DFT results

DFT-r2SCAN gives the (010) surface of Ag2GeTe3 (Cmc21) (11.4 Å film) an EA of 4.64 eV.